DFT results

[PET-MAD-S 1.6 (machine-learned potential)] BaCu2S2 in I4/mmm, +0.75% uniaxial strain along [110]: frequency of the lowest Γ-point optical mode (negative values denote imaginary frequencies) = 73.78 1/cm
[rVV10] C4H5Cl3O3 in P-1, under 6 GPa: reciprocal of the direction-averaged inverse hole effective mass = 2.905 m0
[DFT (LDA)] Zn2Ta2C in R-3m: density of states within about 0.2 eV of the Fermi energy = 0.409 states/eV per atom
[DFT-PBEsol] RhLiNa2H6 in P-3m1: calculated density = 2.362 g/cm3, mean distance to the closest neighbouring atom = 1.840 Å, lattice parameter along the a axis = 5.158 Å, average of the 6 shortest interatomic distances from the Rh site = 1.661 Å
[HSEsol] InSrBa2O in P4/mmm: C33 = 68.69 GPa, C44 = 27.49 GPa, ν (Hill average) = 0.252, polycrystalline longitudinal elastic wave velocity v_l = 3.552 km/s, transverse elastic wave velocity in the polycrystal = 2.046 km/s, Debye temperature Θ_D from the average sound velocity = 216.3 K
[DFT-PBEsol] SrMg in Pm-3m: average volume per atom = 35.2 Å^3/atom
[SevenNet-0 (machine-learned potential)] Ga3IrCe in I4mm (remark: doubtful: it relaxed to a cell whose proportions differ from the given one's by over 8%): frequency of the lowest Γ-point optical mode (negative values denote imaginary frequencies) = 61.27 1/cm
[DFT-PBEsol] CoGe2 in I4/mcm: average volume per atom = 13.5 Å^3/atom
[GFN1-xTB (tight binding)] Cu5FCl4 in I4/mmm: electron effective mass = 0.41 m0
[SOGGA] Cu3PTe4 in I-42m: E_form = 0.06 eV per atom
[DFT-PBEsol] ScCr2Si2 in I4/mmm, on the lattice of SmCr2Si2 (remark: doubtful): magnetization M = 0.24 μ_B/atom
[r²SCAN+rVV10] SiI3F in Pnma, under 4.5 GPa (remark: doubtful): reciprocal of the direction-averaged inverse hole effective mass = 0.826 m0
[WC] CaSn2S3 in P-3m1: average volume per atom = 24.0 Å^3/atom
[DFT (LDA)] SnCoMn2 in F-43m: average volume per atom = 12.5 Å^3/atom
[PBEsol+DMFT] Ga2Co4TaMg in P4/mmm, ε = +2.25% along [110], all other strain components zero: max. long-lived d moment (PM state) = 0.294 μ_B, largest equal-time local magnetic moment of any d shell = 1.407 μ_B, quasiparticle mass renormalisation = 1.609
[SCAN] Bi2Hg3KRb2 in R-3m: density of states within about 0.2 eV of the Fermi energy = 0.685 states/eV per atom